Formula & Case & Method & Remark & Result \\
\hline
Si(100)-(2×1), with one H on each dimer atom & etch step (*O)2(*SiH)SiF + HF(g) → (*O)(*SiH)SiF2 + *OH (HF breaking the Si-O back bond; O inserted in two of its back bonds), 1.18 nm² cell & r²SCAN+rVV10 & not checked against measurements & ΔE$_{ads}$ prior to reaction (< 0 when bound) -0.41 eV; ΔE$_{rxn}$ from isolated reactants to product -0.62 eV \\
OH-terminated amorphous SiO$_2$ (4.1 OH/nm²) & reaction O-H* + BCl3 → O-BCl2* + HCl (first ligand exchange), lateral cell area of 1.45 nm² & HSE06-D3(BJ)//r²SCAN+rVV10 & not checked against measurements; one patch of a glass that a learned potential made & adsorption energy of the reactant before it reacts (negative values mean binding) -0.87 eV; E$_{rxn}$ (separated products vs. separated reactants) -0.47 eV; reaction energy at the most stable site found, from separated reactants to separated products -0.72 eV; reaction energy excluding product desorption (separated reactants to adsorbed products) -0.83 eV; desorption energy of the gaseous product 0.35 eV \\